Computed values

* the gas-phase ion-pair formation e⁻ + Ir(chd) → Ir⁻ + chd⁺ + e⁻, chd: 1,3-cyclohexadiene: r2SCAN-D4//ωB97X-D3(BJ) (remark: not checked against measurements) thermochemical threshold energy at 0 K 8.78 eV
* gas-phase dissociative ionization e⁻ + SnMe2Br → SnMe2 + Br⁺ + 2 e⁻: PBE0-D3(BJ)//ωB97X-D3(BJ) (remark: not checked against measurements) thermochemical threshold energy at 0 K 14.31 eV
* gas-phase dissociative electron attachment e⁻ + GaMe2(vinyl) → GaMe(vinyl) + CH3⁻: r2SCAN-D4//ωB97X-D3(BJ) (remark: not checked against measurements) thermochemical threshold energy at 0 K 3.14 eV
* the gas-phase dissociative electron attachment e⁻ + LaHEt2 → LaEt2 + H⁻: B2GP-PLYP-D3(BJ)//ωB97X-D3(BJ) (remark: not checked against measurements) thermochemical threshold energy at 0 K 2.39 eV
* dissociative electron capture by gaseous SiClBrI to give SiBrI + Cl⁻: CCSD(T)//ωB97X-D3(BJ) (remark: not checked against measurements) thermochemical threshold energy at 0 K -0.68 eV
* gas-phase dissociative ionization e⁻ + P(tBu)Cl2 → P(tBu)Cl⁺ + Cl + 2 e⁻: B2GP-PLYP-D3(BJ)//ωB97X-D3(BJ) (remark: not checked against measurements) thermochemical threshold energy at 0 K 11.22 eV
* gas-phase dissociative electron attachment e⁻ + SiF2(SMe) → SiF2⁻ + SMe: B2GP-PLYP-D3(BJ)//ωB97X-D3(BJ) (remark: not checked against measurements) thermochemical threshold energy at 0 K 1.38 eV
* the gas-phase ion-pair formation e⁻ + MeNH2 → NHMe⁺ (rearranged) + H⁻ + e⁻, parent molecule: methylamine: CCSD(T)//ωB97X-D3(BJ) (remark: not checked against measurements) thermochemical threshold energy at 0 K 9.44 eV
* gas-phase dissociative electron attachment e⁻ + c-C6H12 → C6H11 (SMILES [CH]1CCCCC1) + H⁻, parent molecule: cyclohexane: PBE0-D3(BJ)//ωB97X-D3(BJ) (remark: not checked against measurements) thermochemical threshold energy at 0 K 3.42 eV
* dissociative electron capture by gaseous AlCl2(OCH2CF3) to give AlCl(OCH2CF3)⁻ and atomic chlorine: ωB97M-V//ωB97X-D3(BJ) (remark: not checked against measurements) thermochemical threshold energy at 0 K 2.76 eV
* gas-phase dissociative electron attachment e⁻ + 1-C4H8 → C2H5 + C2H3⁻, parent molecule: 1-butene: PBE0-D3(BJ)//ωB97X-D3(BJ) (remark: not checked against measurements) thermochemical threshold energy at 0 K 3.60 eV
* gas-phase ion-pair formation e⁻ + HfF2(NMe2) → HfF2⁺ + NMe2⁻ + e⁻: r2SCAN-D4//ωB97X-D3(BJ) (remark: not checked against measurements) thermochemical threshold energy at 0 K 11.12 eV
* gas-phase ion-pair formation e⁻ + SnCl2(py) → SnCl(py)⁺ + Cl⁻ + e⁻, py: pyridine: r2SCAN-D4//ωB97X-D3(BJ) (remark: not checked against measurements) thermochemical threshold energy at 0 K 6.34 eV
* gas-phase dissociative electron attachment e⁻ + AlMe2F → AlMeF + CH3⁻: ωB97M-V//ωB97X-D3(BJ) (remark: not checked against measurements) thermochemical threshold energy at 0 K 3.60 eV
* gas-phase dissociative electron attachment e⁻ + SnHEt → SnH + C2H5⁻: ωB97M-V//ωB97X-D3(BJ) (remark: not checked against measurements) thermochemical threshold energy at 0 K 2.34 eV
* the gas-phase dissociative ionization e⁻ + C6F12O → CF3CFC(O)CF2CF3⁺ (rearranged) + CF3 + 2 e⁻, parent molecule: perfluoro(2-methyl-3-pentanone): PBE0-D3(BJ)//ωB97X-D3(BJ) thermochemical threshold energy at 0 K 12.82 eV